Computed values

At the DFT (r2SCAN) level, silver subfluoride (Ag$_{2}$F) shows a density of states within about 0.4 eV of the Fermi level of 0.108 states/eV per atom.
According to revPBE, hexagonal vanadium diboride has a density of states within about 0.4 eV of the Fermi level of 0.404 states/eV per atom.
According to LDA (VWN), HfTaMoNb2C5 [Imm2] has a density of states within about 0.4 eV of the Fermi level of 0.379 states/eV per atom.
According to DFT (PBE), Ca$_{2}$Si$_{3}$C [R32] has a density of states within about 0.4 eV of the Fermi level of 0.297 states/eV per atom.
According to DFT (LDA), MoGeSi [I4mm] has a density of states within about 0.4 eV of the Fermi level of 0.183 states/eV per atom.
At the DFT (r2SCAN) level, W substituting for Nb (WNb) in NbMoB$_{4}$ [P6/mmm] (on 1 of 4 sublattice sites) shows a density of states within about 0.4 eV of the Fermi level of 0.390 states/eV per atom.
At the DFT (LDA) level, IrPtNi$_{2}$Si$_{4}$ [Pm] shows a density of states within about 0.4 eV of the Fermi level of 0.295 states/eV per atom.
According to DFT (LDA), Hf substituting for Zr in ZrCu5 [F-43m] (1 in 4) has a density of states within about 0.4 eV of the Fermi level of 0.455 states/eV per atom.